Simulation summary

Crystal & Case & Functional & Remark & Alloy formation energy referenced to the corresponding CdMnCl4 and CdMnBr4 sheets [meV atom⁻¹] \\
\hline
CdMnBrCl3 & nanosheet & WC & doubtful: it includes the strain energy of another functional's geometry & 1.912 \\
CdMnBr2Cl2 & sheet & PBE+U & doubtful: it includes the strain energy of another functional's geometry & -2.172 \\
CdMnBr3Cl & nanosheet & WC & doubtful: it includes the strain energy of another functional's geometry & 1.517 \\